transition-state theory on RPBE with PBEsol's prefactor predicts that a single Ru adatom on Rh(111) under 3% of biaxial compression (remark: not checked against measurements) has a hopping rate per path in the easiest direction at 25 °C of 1.7e+10 s⁻¹ and a hopping rate per path in the easiest direction at 100 °C of 4.6e+10 s⁻¹.
transition-state theory on r2SCAN+rVV10 predicts that a single platinum adatom on one pseudomorphic layer of Pt on Ir(111) (remark: not checked against measurements; the added element's arrangement is assumed) has a hopping rate per path in the easiest direction at 25 °C of 4.9e+07 s⁻¹, a hopping rate per path in the easiest direction at 100 °C of 4e+08 s⁻¹, a hopping rate per path in the easiest direction at 250 °C of 4.4e+09 s⁻¹ and a hopping rate per path in the easiest direction at 400 °C of 1.7e+10 s⁻¹.
transition-state theory on PBEsol gives a single W atom adsorbed on the Cu(111) surface at 1/4 ML S coverage (remark: not checked against measurements; the added element's arrangement is assumed; the prefactor is assumed, and may be tenfold off) a hopping rate per path in the easiest direction at 25 °C of 1.7e-18 s⁻¹, a hopping rate per path in the easiest direction at 100 °C of 3e-12 s⁻¹, a hopping rate per path in the easiest direction at 250 °C of 4.2e-05 s⁻¹ and a hopping rate per path in the easiest direction at 400 °C of 0.41 s⁻¹.
transition-state theory on r2SCAN+rVV10 predicts that a lone cobalt adatom on a pseudomorphic Rh monolayer film on Ru(0001) (remark: not checked against measurements; the added element's arrangement is assumed; only a scale, as the barrier is under 3 kT) has a hopping rate per path in the easiest direction at 250 °C of 1.2e+11 s⁻¹ and a hopping rate per path in the easiest direction at 400 °C of 2.2e+11 s⁻¹.
transition-state theory on RPBE gives Co/Co(10$\bar{1}$0), single adatom (remark: the same calculation in r2SCAN+rVV10 missed its lab check on barriers; only a scale, as the barrier is under 3 kT) a hopping rate per path in the easiest direction at 400 °C of 2.8e+11 s⁻¹.
transition-state theory on PBEsol predicts that a single W adatom on Mo(100) (remark: the same calculation in r2SCAN+rVV10 missed its lab check on barriers) has a hopping rate per path in the easiest direction at 25 °C of 1.4e-28 s⁻¹, a hopping rate per path in the easiest direction at 100 °C of 1.8e-20 s⁻¹, a hopping rate per path in the easiest direction at 250 °C of 3e-11 s⁻¹ and a hopping rate per path in the easiest direction at 400 °C of 4e-06 s⁻¹.
transition-state theory on rev-vdW-DF2 with r2SCAN+rVV10's prefactor gives a single Au adatom on clean α-Al$_2$O$_3$(0001) (remark: the same calculation in r2SCAN+rVV10 missed its lab check on barriers) a hopping rate per path in the easiest direction at 25 °C of 2.5e+08 s⁻¹, a hopping rate per path in the easiest direction at 100 °C of 1.4e+09 s⁻¹, a hopping rate per path in the easiest direction at 250 °C of 1.1e+10 s⁻¹ and a hopping rate per path in the easiest direction at 400 °C of 3.2e+10 s⁻¹.
transition-state theory on PBEsol predicts that a single Pd adatom on W(211) (remark: the same calculation in r2SCAN+rVV10 missed its lab check on barriers; the search for paths was incomplete) has a hopping rate per path in the easiest direction at 25 °C of 2.5e+06 s⁻¹, a hopping rate per path in the easiest direction at 100 °C of 3.6e+07 s⁻¹, a hopping rate per path in the easiest direction at 250 °C of 7.4e+08 s⁻¹ and a hopping rate per path in the easiest direction at 400 °C of 4e+09 s⁻¹.
transition-state theory on RPBE with r2SCAN+rVV10's prefactor predicts that a single Ru adatom on Ta(110) with Ag in a quarter of its top layer (remark: not checked against measurements; the added element's arrangement is assumed) has a hopping rate per path in the easiest direction at 25 °C of 6.5e-14 s⁻¹, a hopping rate per path in the easiest direction at 100 °C of 9.2e-09 s⁻¹, a hopping rate per path in the easiest direction at 250 °C of 0.0068 s⁻¹ and a hopping rate per path in the easiest direction at 400 °C of 12 s⁻¹.
transition-state theory on r2SCAN+rVV10 gives a single Zn adatom on graphene (remark: this method missed its lab check on barriers; the prefactor is assumed, and may be tenfold off; only a scale, as the barrier is under 3 kT) a hopping rate per path in the easiest direction at 25 °C of 4.9e+12 s⁻¹, a hopping rate per path in the easiest direction at 100 °C of 6.5e+12 s⁻¹, a hopping rate per path in the easiest direction at 250 °C of 9.5e+12 s⁻¹ and a hopping rate per path in the easiest direction at 400 °C of 1.3e+13 s⁻¹.